Computed values

With transition-state theory on RPBE//r2SCAN+rVV10, we obtain for the reaction Si3H8(g) → Si2H5* + SiH3* (dissociative adsorption) at two neighbouring atoms of a step's edge (bare Si and bare Si) on otherwise hydrogen-terminated Si(001) 2x1 surface with non-rebonded SB-type steps (4.73 nm² supercell) (remark: r2SCAN+rVV10 missed its lab check on barriers; a spin crossing wasn't calculated) a log10 of the reaction rate per free site in s⁻¹ from the gas at 1 Torr and 400 °C of -8.8, a log10 of the reaction rate per free site in s⁻¹ from the gas at 1 Torr and 600 °C of -6.6, a log10 of the reaction rate per free site in s⁻¹ from the gas at 1 Torr and 800 °C of -5.2 and a log10 of the reaction rate per free site in s⁻¹ from the gas at 1 Torr and 1000 °C of -4.2.
Calculations on the etch step (*O)3HfF + H2O(g) → (*O)2HfF(OH)···*OH (H2O adding across the Hf-O back bond; Hf in place of the reacting Si atom) on SiO$_{2}$(101) surface in the α-cristobalite phase with a silanol number of 4.9 OH/nm² (single silanols) (cell area 1.63 nm²) with transition-state theory on HSE06-D3(BJ)//r2SCAN+rVV10 with a ωB97M-V cluster correction (remark: r2SCAN+rVV10 missed its lab check on barriers) yield a log10 of the reaction rate per free site in s⁻¹ from the gas phase at 1 Torr and 250 °C of 4.1, a log10 of the reaction rate per free site in s⁻¹ from the gas phase at 1 Torr and 600 °C of 3.4, a log base 10 of the per-second reaction rate constant of the adsorbed species at 25 °C of -0.9, a log base 10 of the per-second reaction rate constant of the adsorbed species at 250 °C of 5.1 and a log base 10 of the per-second reaction rate constant of the adsorbed species at 600 °C of 8.4.
With transition-state theory on rev-vdW-DF2//r2SCAN+rVV10, we obtain for the etch step (*Ge)(*GeF)(*Si)SiF + HF(g) → (*Ge)(*GeF)SiF2 + *SiH (HF breaking the Si-Si back bond) on Si0.5Ge0.5(100)-(2×1), with one F on each dimer atom (at the Si that starts bonded to F at 1.59, Si at 2.35, Ge at 2.39 and Ge at 2.47 Å, whose 2.35 Å bond breaks, 1.22 nm² cell) (remark: r2SCAN+rVV10 missed its lab check on barriers; one random arrangement of the alloy) a log10 of the reaction rate per free site in s⁻¹ from the gas phase at 1 Torr and 25 °C of -14.7, a log10 of the reaction rate per free site in s⁻¹ from the gas phase at 1 Torr and 250 °C of -7.2, a log10 of the reaction rate per free site in s⁻¹ from the gas phase at 1 Torr and 600 °C of -3.1, a log base 10 of the per-second reaction rate constant of the adsorbed species at 25 °C of -12.9, a log base 10 of the per-second reaction rate constant of the adsorbed species at 250 °C of -1.9 and a log base 10 of the per-second reaction rate constant of the adsorbed species at 600 °C of 3.9.